Within r2SCAN, Ge4 Ir3 (C2/m, no. 12) is found to have a reflectance at 450 nm of 45 %, a reflectance at 550 nm of 45 %, a reflectance at 633 nm of 42 % and a reflectance at 650 nm of 42 %.